Task: estimate the r2SCAN-D4/SMD//B3LYP-D4 result for the wet-etch step in which aqueous HF2⁻ breaks the Ge-O bond of the SiGe cluster model GeH(SiH3)2-OH (3 added explicit waters, c(etchant) = 1 mol/L, associative path instead of the lowest path located) (remark: this method missed its lab check; rough, as a constrained structure stands in for a saddle).
Answer: Gibbs energy barrier at 25 °C (largest rise from the reactants or any minimum reached first) 46.4 kJ/mol

Task: estimate the r2SCAN-D4/SMD//B3LYP-D4 result for the wet-etch step in which aqueous OH⁻ breaks the Si-Ge bond of the SiGe cluster model Si(OH)3-Ge(SiH3)3 (3 additional explicit H₂O, etchant at 1 mol L⁻¹, associative reaction path) (remark: this method missed its lab check; ωB97M-V's barriers for Ge and SiGe are far above those from measured etch rates).
Answer: Gibbs energy barrier at 25 °C (largest rise from the reactants or any minimum reached first) 59.7 kJ/mol and log10 of the Eyring rate per bond in s⁻¹ (25 °C, 1 mol/L of etchant) 2.3

Q: What does ωB97M-V/C-PCM//B3LYP-D4 give for the aqueous cleavage of the Si-O bond of Si(OH)2F-OSi(OH)3 (a cluster model of SiO2) by HF2⁻ (2 further explicit waters, etchant at 1 mol/L, an alternative to the lowest path found, associative path) (remark: this method missed its lab check)?
A: The Gibbs energy barrier at 25 °C (largest rise from the reactants or any minimum reached first) is 45.4 kJ/mol.

Q: What does ωB97M-V/C-PCM//B3LYP-D4 give for cleavage of the Si-C bond in Si(OH)3-C6H5 by aqueous F⁻, a cluster model for as-deposited and plasma-treated low-k dielectrics (3 additional explicit H₂O, etchant at 1 mol L⁻¹, associative reaction path) (remark: this method missed its lab check)?
A: The Gibbs energy barrier at 25 °C (largest rise from the reactants or any minimum reached first) is 127.8 kJ/mol and the log10 of the Eyring rate per bond in s⁻¹ (25 °C, 1 mol/L of etchant) is -9.6.

Task: estimate the r2SCAN-D4/SMD//B3LYP-D4 result for the aqueous cleavage of the B-O bond of BF2-OSi(OH)3 (a cluster model of borosilicate glass) by H2F3⁻ (3 further explicit waters, etchant at 1 mol/L, associative path) (remark: this method missed its lab check).
Answer: Gibbs energy barrier at 25 °C (largest rise from the reactants or any minimum reached first, even off the path) 94.4 kJ/mol and log10 of the Eyring rate per bond in s⁻¹ (25 °C, 1 mol/L of etchant) -3.7

Task: estimate the ωB97M-V/C-PCM//B3LYP-D4 result for OH⁻-induced cleavage of the Si-C bond of Si(OH)3-CF3 in water (cluster model of an as-deposited or plasma-treated low-k film) (3 additional explicit H₂O, etchant at 1 mol L⁻¹, associative reaction path) (remark: this method missed its lab check).
Answer: Gibbs energy barrier at 25 °C (largest rise from the reactants or any minimum reached first) 48.4 kJ/mol and log10 of the Eyring rate per bond in s⁻¹ (25 °C, 1 mol/L of etchant) 4.3

Task: estimate the LC-ωPBE-D3(BJ)/SMD//B3LYP-D4 result for hydrolysis of the Si–Ge bond in the SiGe cluster model Si(GeH3)(OH)F-GeH3 by H2O in aqueous solution (extra explicit H2O: 3, medium: pure water, mechanism: associative) (remark: this method missed its lab check; ωB97M-V's barriers for Ge and SiGe are far above those from measured etch rates).
Answer: Gibbs energy barrier at 25 °C (largest rise from the reactants or any minimum reached first) 84.4 kJ/mol and log10 of the Eyring rate per bond in s⁻¹ (25 °C, in pure water) -2.0

Task: estimate the PBE0-D3(BJ)/SMD//B3LYP-D4 result for the aqueous cleavage of the Zr-O bond of Zr(OH)F2-OZr(OH)3 (a cluster model of ZrO2) by OH⁻ (3 further explicit waters, etchant at 1 mol/L, hydrolysis) (remark: this method missed its lab check; the metal has fewer neighbors than in many solids, so may react far more easily than its film; the metal may hold too few waters; ωB97M-V's barriers on metals are below measured ones; forms with a further bridge, which can be much lower, were left out).
Answer: Gibbs energy barrier at 25 °C (largest rise from the reactants or any minimum reached first) 52.7 kJ/mol and log10 of the Eyring rate per bond in s⁻¹ (25 °C, 1 mol/L of etchant) 3.6

Q: What does r2SCAN-D4/SMD//B3LYP-D4 give for the aqueous cleavage of the Si-Si bond of SiF-Si at a corner of a ten-atom cage cut from silicon and capped with H, as on a (111) face (a cluster model of silicon) by acid hydrolysis with H3O⁺ (etchant conc. 1 M, 3 added explicit waters, 2nd alternate to the lowest path located, associative type) (remark: this method missed its lab check; a structure keeps a stray imaginary mode; probably too high, as the hydronium must stay beside the bond)?
A: The Gibbs energy barrier at 25 °C (largest rise from the reactants or any minimum reached first) is 164.7 kJ/mol.

Q: What does PBE0-D3(BJ)/SMD//B3LYP-D4 give for HF2⁻-mediated Si–N bond breaking in the SiF3-NHSiH3 cluster model of silicon nitride in water (1 supplementary explicit water, [etchant] 1 mol/L, associative route offered as an alternative to the lowest one found) (remark: this method missed its lab check; rough, as a constrained structure stands in for a saddle; the vibrations don't confirm a saddle; with so few waters the barrier may be far off; ωB97M-V's Si-N barriers are far below those from measured etch rates)?
A: The Gibbs energy barrier at 25 °C (largest rise from the reactants or any minimum reached first) is 35.0 kJ/mol.

Q: What does ωB97M-V/SMD//B3LYP-D4 give for the aqueous cleavage of the Si-H bond in SiH2(NH2)-H (cluster model of H-rich nitride or polysilazane) by OH⁻ (3 additional explicit H₂O, etchant at 1 mol L⁻¹, associative reaction path) (remark: this method missed its lab check)?
A: The Gibbs energy barrier at 25 °C (largest rise from the reactants or any minimum reached first) is 45.0 kJ/mol, the log10 of the Eyring rate per bond in s⁻¹ (25 °C, 1 mol/L of etchant) is 4.9 and the log10 of the second-order Eyring rate constant per bond in L mol⁻¹ s⁻¹ (25 °C, dilute limit) is 4.9.

Q: What does r2SCAN-D4/SMD//B3LYP-D4 give for Si–Si bond oxidation in SiF3-SiH2F (Si cluster model) by aqueous HO2⁻ (microsolvated by 3 additional H2O, c(etchant) = 1 mol/L, oxidation in multiple steps) (remark: this method missed its lab check)?
A: The Gibbs energy barrier at 25 °C (largest rise from the reactants or any minimum reached first) is 40.2 kJ/mol and the log10 of the Eyring rate per bond in s⁻¹ (25 °C, 1 mol/L of etchant) is 5.8.